Relaxed structures from a DFT study of interstitial H in amorphous In-Ga-Zn oxide (In:Ga:Zn = 1:4:1)

They can include metastable forms and reference structures, such as a clean host or a free molecule. Learned potentials proposed many of the starting structures, and made any amorphous part.

A periodic cell (Ga48HIn12O102Zn12, charge +1), relaxed in r2SCAN:
175
Lattice="12.8856 0 0 0 12.8856 0 0 0 12.8856" pbc="T T T"
In 1.771 3.4 0.113
O 9.764 4.385 0.141
In 11.876 8.301 0.057
Ga 1.899 7.925 0.163
O 12.229 3.058 0.257
O 4.547 12.222 0.336
O 7.378 3.422 0.362
O 3.922 4.172 0.394
Ga 6.316 0.22 0.543
O 5.742 8.761 0.638
Ga 9.019 2.586 0.654
O 2.797 9.445 0.804
Ga 1.667 10.926 0.826
O 8.314 0.791 0.888
O 3.639 6.861 0.915
O 5.39 1.735 1.091
Ga 11.36 11.699 1.055
O 12.735 10.44 1.216
O 12.317 0.395 1.26
O 8.253 8.896 1.32
Ga 10.41 6.031 1.369
Zn 6.752 10.137 1.355
O 0.663 7.611 1.479
Ga 4.235 8.502 1.597
Ga 7.503 7.176 1.721
In 3.724 0.688 1.842
O 1.553 4.698 1.807
O 10.919 8.007 1.92
O 9.8 11.275 1.899
O 6.796 11.859 1.921
O 2.113 2.054 1.992
Zn 3.511 5.258 1.988
O 2.051 12.273 1.984
Ga 11.684 3.274 2.065
O 10.083 2.404 2.177
Ga 8.513 12.513 2.308
O 11.628 5.069 2.369
O 8.872 6.048 2.41
Ga 0.762 0.73 2.541
O 6.047 6.537 2.597
Zn 0.404 6.055 2.771
Zn 9.725 9.431 2.774
In 12.668 9.091 2.945
Ga 1.609 3.48 3.246
O 12.859 2.444 3.268
O 4.407 8.822 3.308
O 3.509 4.137 3.631
H 3.692 7.59 3.83
O 4.327 1.251 3.859
O 8.486 0.307 3.987
Zn 9.935 1.686 3.964
O 6.262 3.873 3.969
O 2.875 6.981 4.036
O 8.747 8.345 4.027
O 11.238 10.145 3.985
Ga 9.193 6.611 4.141
O 1.428 9.899 4.062
Ga 6.177 5.778 4.22
O 0.193 7.457 4.25
O 0.873 0.205 4.351
Ga 4.734 2.926 4.385
O 1.172 4.805 4.516
In 4.882 10.082 4.829
O 3.602 11.736 4.753
Ga 1.771 11.556 4.891
O 9.219 3.182 5.022
Ga 2.996 5.366 5.049
Ga 1.895 8.337 4.961
O 11.143 0.757 5.062
O 7.777 5.89 5.146
O 10.614 5.98 5.076
Ga 7.437 3.106 5.164
Ga 4.827 0.192 5.345
O 6.143 11.754 5.338
Ga 7.904 12.198 5.44
Ga 12.803 1.529 5.457
O 4.851 5.847 5.582
O 6.211 8.709 5.618
O 6.366 1.593 5.661
Ga 12.021 7.132 5.719
Zn 8.068 8.938 5.746
Ga 10.786 10.365 5.721
O 8.923 10.682 5.673
O 11.899 3.304 5.866
O 3.48 8.921 5.942
O 1.515 2.524 5.964
Ga 10.38 4.305 5.986
O 4.221 3.345 6.18
Ga 0.591 4.238 6.34
O 11.169 8.619 6.441
O 1.129 8.063 6.686
O 1.406 11.281 6.688
O 7.057 3.864 6.838
O 2.331 5.175 6.795
O 12.526 5.833 6.895
O 8.411 0.237 7.034
In 10.524 0.438 6.995
O 3.932 0.714 6.998
Ga 8.051 5.904 7.019
Ga 2.95 2.309 7.068
Ga 5.337 4.612 7.072
In 5.131 7.826 7.073
O 8.601 7.698 7.233
O 11.253 11.397 7.154
O 12.613 0.958 7.386
Zn 6.871 1.985 7.493
O 9.523 4.904 7.548
In 2.359 9.678 7.561
Ga 1.853 6.691 7.704
O 6.321 6.179 7.768
Ga 10.257 8.158 7.962
O 4.086 10.902 7.968
Zn 0.123 11.918 8.042
O 0.142 3.831 8.319
O 3.474 7.43 8.286
Ga 3.418 12.535 8.435
O 10.368 2.001 8.472
O 6.236 9.056 8.62
Ga 12.198 2.267 8.658
Ga 12.133 5.445 8.752
Ga 8.086 12.657 8.799
O 5.168 4.141 8.858
O 2.774 2.375 8.95
O 9.501 9.483 9.018
O 11.001 6.908 9.057
O 6.394 12.117 9.064
O 1.744 12.655 9.148
O 0.884 6.325 9.229
Ga 5.416 10.58 9.186
O 7.422 1.574 9.284
Ga 7.862 8.679 9.402
O 2.153 9.462 9.581
Zn 9.547 5.797 9.731
O 12.485 10.935 9.788
In 6.296 5.697 9.901
O 8.015 6.942 9.916
In 9.247 2.818 9.958
Ga 4.018 3.28 10.006
O 9.37 12.329 9.981
Zn 3.422 8.133 10.135
O 4.188 0.018 10.182
Ga 1.708 1.27 10.213
O 11.015 4.432 10.214
O 12.734 1.572 10.316
Ga 5.938 0.771 10.376
In 10.559 10.681 10.425
O 8.149 4.461 10.492
Ga 1.668 5.633 10.682
Ga 1.011 10.271 10.715
O 3.277 4.75 10.787
O 4.64 10.224 10.849
O 5.004 7.188 10.859
O 5.234 2.39 11.089
O 7.569 9.368 11.175
O 2.515 7.018 11.573
Zn 5.766 8.804 11.62
Ga 3.809 11.715 11.625
O 6.927 0.003 11.712
O 2.285 1.808 11.821
O 9.77 1.912 11.809
O 0.593 4.712 11.759
Zn 8.912 0.064 11.852
O 5.943 5.037 11.94
O 0.641 8.916 11.918
O 10.291 9.221 11.948
O 1.961 11.438 11.908
Ga 11.585 4.602 12.02
Ga 4.218 5.895 12.135
In 11.809 1.214 12.162
O 10.845 12.155 12.194
Ga 7.971 4.935 12.332
Ga 8.66 8.505 12.371
O 11.229 6.358 12.594
Ga 5.527 3.231 12.803
O 8.071 6.746 12.825

A periodic cell (Ga48HIn12O102Zn12, charge +1), relaxed in HSE06:
175
Lattice="12.8856 0 0 0 12.8856 0 0 0 12.8856" pbc="T T T"
In 1.774 3.4 0.106
O 9.766 4.384 0.137
In 11.876 8.286 0.059
O 12.223 3.052 0.242
Ga 1.897 7.932 0.171
O 7.381 3.424 0.349
O 4.542 12.239 0.338
O 3.93 4.174 0.374
Ga 6.316 0.223 0.548
O 5.722 8.79 0.638
Ga 9.018 2.587 0.655
O 2.786 9.44 0.83
Ga 1.674 10.93 0.835
O 8.318 0.795 0.892
O 3.651 6.861 0.91
O 5.388 1.739 1.079
Ga 11.371 11.704 1.058
O 12.748 10.453 1.235
O 12.329 0.398 1.254
O 8.252 8.885 1.315
Ga 10.419 6.01 1.361
Zn 6.763 10.132 1.359
O 0.665 7.613 1.485
Ga 4.235 8.501 1.605
Ga 7.531 7.164 1.727
In 3.728 0.702 1.84
O 1.559 4.692 1.791
O 10.932 8.011 1.912
O 9.814 11.285 1.906
O 6.809 11.861 1.908
O 2.122 2.057 1.99
Ga 11.688 3.266 2.049
Zn 3.512 5.246 1.967
O 2.062 12.288 1.978
O 10.085 2.409 2.175
Ga 8.518 12.513 2.306
O 11.639 5.058 2.357
O 8.896 6.045 2.412
Ga 0.769 0.733 2.541
O 6.075 6.533 2.599
Zn 0.402 6.057 2.771
Zn 9.74 9.424 2.775
In 12.675 9.093 2.946
O 12.867 2.447 3.247
Ga 1.605 3.484 3.23
O 4.41 8.82 3.315
O 3.505 4.143 3.627
H 3.677 7.604 3.84
O 4.34 1.254 3.857
O 8.494 0.292 3.987
Zn 9.921 1.695 3.968
O 6.255 3.863 3.974
O 8.736 8.333 4.011
O 11.242 10.123 3.994
Ga 9.191 6.607 4.143
O 2.867 7 4.056
O 1.419 9.906 4.076
Ga 6.177 5.764 4.215
O 0.188 7.468 4.258
O 0.868 0.209 4.354
Ga 4.719 2.932 4.383
O 1.176 4.8 4.504
In 4.865 10.085 4.831
O 3.597 11.74 4.767
Ga 1.767 11.563 4.903
O 9.201 3.188 5.025
Ga 2.99 5.375 5.038
Ga 1.888 8.352 4.978
O 11.138 0.782 5.074
O 7.772 5.89 5.14
O 10.609 5.982 5.078
Ga 7.423 3.099 5.172
Ga 4.829 0.194 5.345
O 6.138 11.756 5.318
Ga 7.899 12.195 5.441
Ga 12.8 1.532 5.469
O 4.849 5.833 5.567
O 6.194 8.741 5.645
O 6.382 1.578 5.674
Ga 12.014 7.133 5.717
Zn 8.056 8.939 5.727
Ga 10.779 10.358 5.722
O 8.922 10.679 5.661
O 11.894 3.318 5.857
O 1.504 2.526 5.982
Ga 10.369 4.307 5.979
O 3.476 8.937 5.958
O 4.222 3.335 6.18
Ga 0.586 4.242 6.331
O 11.168 8.615 6.448
O 1.141 8.074 6.699
O 1.403 11.275 6.696
O 7.04 3.862 6.837
O 2.326 5.183 6.778
O 12.539 5.842 6.89
O 8.424 0.207 7.046
In 10.522 0.438 6.992
O 3.924 0.713 6.999
Ga 8.04 5.921 7.01
Ga 2.948 2.308 7.067
Ga 5.33 4.62 7.062
In 5.135 7.845 7.088
O 11.25 11.405 7.139
O 8.603 7.703 7.218
O 12.595 0.963 7.393
Zn 6.871 1.994 7.505
O 9.503 4.912 7.531
In 2.359 9.687 7.569
Ga 1.856 6.691 7.698
O 6.311 6.187 7.753
Ga 10.251 8.15 7.96
O 4.076 10.909 7.994
Zn 0.118 11.919 8.044
O 0.12 3.828 8.306
O 3.479 7.424 8.276
Ga 3.421 12.546 8.447
O 10.354 1.985 8.489
O 6.237 9.065 8.636
Ga 12.181 2.27 8.664
Ga 12.145 5.448 8.745
Ga 8.088 12.657 8.81
O 2.783 2.387 8.948
O 5.162 4.165 8.853
O 10.999 6.892 9.038
O 9.507 9.458 9.037
O 6.397 12.121 9.074
O 1.747 12.678 9.148
O 0.899 6.308 9.226
Ga 5.418 10.589 9.196
O 7.428 1.568 9.29
Ga 7.861 8.669 9.411
O 2.145 9.454 9.579
Zn 9.541 5.766 9.686
O 12.483 10.926 9.802
In 6.291 5.699 9.893
O 8.007 6.92 9.88
In 9.247 2.805 9.976
Ga 4.022 3.297 10
O 9.351 12.29 10
Zn 3.409 8.113 10.127
O 4.194 0.019 10.189
Ga 1.701 1.293 10.204
O 11.021 4.422 10.211
O 12.727 1.579 10.319
Ga 5.94 0.77 10.384
In 10.563 10.668 10.43
O 8.157 4.448 10.487
Ga 1.668 5.635 10.693
Ga 1.012 10.26 10.722
O 3.279 4.762 10.783
O 5 7.183 10.857
O 4.648 10.236 10.855
O 5.235 2.398 11.074
O 7.572 9.334 11.182
O 2.506 7.019 11.583
Zn 5.758 8.803 11.623
Ga 3.814 11.719 11.631
O 6.925 0.014 11.721
O 2.274 1.827 11.81
O 9.773 1.907 11.813
O 0.598 4.703 11.759
Zn 8.915 0.06 11.861
O 5.951 5.039 11.925
O 0.633 8.917 11.934
O 1.973 11.416 11.914
Ga 11.59 4.596 12.01
O 10.297 9.212 11.951
Ga 4.226 5.896 12.13
In 11.808 1.211 12.16
O 10.859 12.158 12.199
Ga 7.977 4.932 12.319
Ga 8.669 8.495 12.378
O 11.244 6.347 12.599
Ga 5.533 3.231 12.789
O 8.086 6.736 12.828
